{"formula": "COH adsorbate on Ir(100)", "xc": "rev-vdW-DF2", "shortest C-Ir distance (adsorbate C, surface Ir) [angstrom]": 2.16, "intramolecular C–O bond length of the adsorbed species [angstrom]": 1.36, "intramolecular O–H bond length of the adsorbed species [angstrom]": 0.98}